{"compound": "oxygen vacancy (V_O) in amorphous indium tin oxide with In:Sn = 5:1", "method": "DD-PBE0", "remark": "a learned potential made the glass; leaves out levels buried in the valence band; some of its traps are shallow in r2SCAN, and may ionise in a larger cell", "standard deviation over sites of the occupied Kohn-Sham defect level, charge 0 [eV]": 0.25}
{"compound": "a-In-Si-O (In:Si = 14:1) containing an H_i defect", "method": "HSE06", "remark": "a learned potential made the glass; not checked against measurements; leaves out levels buried in the valence band; some of its traps are shallow in r2SCAN, and may ionise in a larger cell", "σ across sites of the filled Kohn–Sham defect level (charge -1), hydroxyl with a trapped electron pair [eV]": 0.37}